Computed values

RhZr3(112) (I-42m, No. 121)
functional: r2SCAN
surface energy γ: 1.73 J/m2

FeVO4 (Cmcm)
functional: HSE06, on the structure from r2SCAN+U
high-frequency dielectric constant (HSE06): 4.74

AgCs2F6Ga (R-3m, No. 166)
functional: BSE on r2SCAN
F K-edge XLD: 1.10 Mb
BSE core-exciton binding energy of the first F K-edge peak: 0.5 eV

Ba2InO (Cmcm, No. 63)
functional: r2SCAN+rVV10
calculated band-gap energy: 0.00 eV